First-principles data

[r2SCAN+rVV10] Cs4Na2BiAs (space group P-6m2, no. 187): electron effective mass mn* (density of states) = 0.17 m0, NC (300 K) = 1.7e+18 cm⁻³, CB1–CB2 separation = 1.43 eV, effective hole mass = 3.7 m0, mh* (DOS) = 7.7 m0, 300 K effective density of valence-band states NV = 5.4e+20 cm⁻³
[r2SCAN+rVV10] SrPbSiS4 (space group P21/m, no. 11): electron effective mass mn* (density of states) = 0.79 m0, NC (300 K) = 1.8e+19 cm⁻³, CB1–CB2 separation = 0.16 eV, effective hole mass = 1.6 m0, mh* (DOS) = 4.1 m0, 300 K effective density of valence-band states NV = 2.1e+20 cm⁻³
[r2SCAN] Pb4ScTa3O13 (space group R3m, no. 160): electron effective mass mn* (density of states) = 0.40 m0, NC (300 K) = 6.3e+18 cm⁻³, CB1–CB2 separation = 1.91 eV, effective hole mass = 4.5 m0, mh* (DOS) = 9.4 m0, 300 K effective density of valence-band states NV = 7.2e+20 cm⁻³
[r2SCAN+U] FeCrF6 (space group R-3, no. 148): electron effective mass mn* (density of states) = 9.9 m0, NC (300 K) = 7.8e+20 cm⁻³, spacing of the two lowest conduction bands in the spin channel of the CBM = 0.00 eV, energy distance to the bottom of the conduction band of opposite spin = 2.51 eV, effective hole mass = 12 m0, mh* (DOS) = 18 m0
[r2SCAN] Cs2TlCd2F7 (space group I4/mmm, no. 139): electron effective mass mn* (density of states) = 0.60 m0, NC (300 K) = 1.2e+19 cm⁻³, CB1–CB2 separation = 0.55 eV, effective hole mass = 2.2 m0, mh* (DOS) = 10 m0, 300 K effective density of valence-band states NV = 8.5e+20 cm⁻³
[r2SCAN] scheelite europium(III) vanadate: electron effective mass mn* (density of states) = 13 m0, NC (300 K) = 1.1e+21 cm⁻³, spacing of the two lowest conduction bands in the spin channel of the CBM = 0.00 eV, energy distance to the bottom of the conduction band of opposite spin = 2.78 eV, effective hole mass = 4.0 m0, mh* (DOS) = 4.9 m0
[r2SCAN+rVV10] Tl2Au2P2Se6 (space group C2/m, no. 12): electron effective mass mn* (density of states) = 0.49 m0, NC (300 K) = 8.6e+18 cm⁻³, CB1–CB2 separation = 0.29 eV, effective hole mass = 0.83 m0, mh* (DOS) = 1.4 m0, 300 K effective density of valence-band states NV = 4e+19 cm⁻³
[r2SCAN] calcium zirconium trioxide (space group R3c, no. 161): electron effective mass mn* (density of states) = 5.4 m0, NC (300 K) = 3.1e+20 cm⁻³, CB1–CB2 separation = 0.07 eV, effective hole mass = 3.9 m0, mh* (DOS) = 12 m0, 300 K effective density of valence-band states NV = 1e+21 cm⁻³